{"compound": "lithium niobate", "space_group": "Pm, #6", "system": "F_O (2-fold site), substitution level 1/18", "method": "LDA", "remark": "doubtful", "total spin magnetic moment of the cell [μ_B]": 0.001, "maximum local spin moment [μ_B]": 0.000}
{"compound": "L21 Co2FeGe", "method": "PBEsol", "DOS near EF (about ±0.4 eV) [states/eV per atom]": 1.142, "spin polarization near the Fermi level [%]": -66.67, "maximum local spin moment [μ_B]": 2.792}